Simulation summary

Calculations on an isolated neutral Mn–Ni atom pair (collision: head-on, energy: CM frame, electronic state: lowest found) with scalar-relativistic LDA (remark: not checked against measurements) yield a minimum interatomic separation R<sub>min</sub> in a collision at 1000 eV of 0.518 angstrom and a minimum interatomic separation R<sub>min</sub> in a collision at 3000 eV of 0.3642 angstrom.
Calculations on an isolated neutral As–Rh atom pair (collision: head-on, energy: CM frame, electronic state: lowest found) with scalar-relativistic Hartree-Fock (remark: not checked against measurements) yield a minimum interatomic separation R<sub>min</sub> in a collision at 3000 eV of 0.4561 angstrom.
With scalar-relativistic CCSD(T), we obtain for an isolated pair of neutral Sb and Tl atoms (lowest electronic state found, head-on collision, by centre-of-mass energy) (remark: not checked against measurements) a minimum interatomic separation R<sub>min</sub> in a collision at 300 eV of 1.040 angstrom.
With scalar-relativistic r²SCAN, we obtain for an isolated neutral Ti–Sn atom pair (collision: head-on, energy: CM frame, electronic state: lowest found) (remark: not checked against measurements) a minimum interatomic separation R<sub>min</sub> in a collision at 300 eV of 0.845 angstrom, a minimum interatomic separation R<sub>min</sub> in a collision at 1000 eV of 0.607 angstrom and a minimum interatomic separation R<sub>min</sub> in a collision at 3000 eV of 0.4203 angstrom.
Calculations on an isolated neutral N–V atom pair (collision: head-on, energy: CM frame, electronic state: lowest found) with scalar-relativistic CCSD(T) (remark: not checked against measurements) yield a minimum interatomic separation R<sub>min</sub> in a collision at 1 eV of 1.198 angstrom, a minimum interatomic separation R<sub>min</sub> in a collision at 3 eV of 1.155 angstrom, a minimum interatomic separation R<sub>min</sub> in a collision at 10 eV of 1.053 angstrom, a minimum interatomic separation R<sub>min</sub> in a collision at 30 eV of 0.905 angstrom, a minimum interatomic separation R<sub>min</sub> in a collision at 100 eV of 0.717 angstrom and a minimum interatomic separation R<sub>min</sub> in a collision at 300 eV of 0.542 angstrom.
Calculations on an isolated neutral Ar–Hg atom pair (collision: head-on, energy: CM frame, electronic state: lowest found) with scalar-relativistic r²SCAN (remark: not checked against measurements) yield a minimum interatomic separation R<sub>min</sub> in a collision at 1000 eV of 0.625 angstrom and a minimum interatomic separation R<sub>min</sub> in a collision at 3000 eV of 0.438 angstrom.
Calculations on an isolated neutral Zn–Au atom pair (collision: head-on, energy: CM frame, electronic state: lowest found) with scalar-relativistic PBE0 (remark: not checked against measurements) yield a minimum interatomic separation R<sub>min</sub> in a collision at 1000 eV of 0.667 angstrom and a minimum interatomic separation R<sub>min</sub> in a collision at 3000 eV of 0.4924 angstrom.
Calculations on an isolated neutral Br–Bi atom pair (collision: head-on, energy: CM frame, electronic state: lowest found) with scalar-relativistic r²SCAN (remark: not checked against measurements) yield a minimum interatomic separation R<sub>min</sub> in a collision at 300 eV of 0.971 angstrom, a minimum interatomic separation R<sub>min</sub> in a collision at 1000 eV of 0.719 angstrom and a minimum interatomic separation R<sub>min</sub> in a collision at 3000 eV of 0.522 angstrom.
With scalar-relativistic MP2, we obtain for an isolated neutral Fe–Rb atom pair (collision: head-on, energy: CM frame, electronic state: lowest found) (remark: not checked against measurements; far from CCSD(T), as second order isn't enough) a minimum interatomic separation R<sub>min</sub> in a collision at 30 eV of 1.271 angstrom.
With scalar-relativistic CCSD(T), we obtain for an isolated neutral Al–K atom pair (collision: head-on, energy: CM frame, electronic state: lowest found) (remark: not checked against measurements) a minimum interatomic separation R<sub>min</sub> in a collision at 1000 eV of 0.4238 angstrom and a minimum interatomic separation R<sub>min</sub> in a collision at 3000 eV of 0.2594 angstrom.
With scalar-relativistic PBE0, we obtain for an isolated neutral Be–Ti atom pair (collision: head-on, energy: CM frame, electronic state: lowest found) (remark: not checked against measurements) a minimum interatomic separation R<sub>min</sub> in a collision at 1000 eV of 0.2834 angstrom and a minimum interatomic separation R<sub>min</sub> in a collision at 3000 eV of 0.1627 angstrom.
With scalar-relativistic LDA, we obtain for an isolated neutral O–Te atom pair (collision: head-on, energy: CM frame, electronic state: lowest found) (remark: not checked against measurements) a minimum interatomic separation R<sub>min</sub> in a collision at 1000 eV of 0.4713 angstrom and a minimum interatomic separation R<sub>min</sub> in a collision at 3000 eV of 0.3048 angstrom.